Simulation summary

In₃Ga₃S₃TeSe₂, freestanding sheet | LAK (remark: doubtful: it includes the strain energy of another functional's geometry) | mixing enthalpy ΔH_mix with respect to InGaSSe and InGaSTe in the same 2D structure: -2.832 meV per atom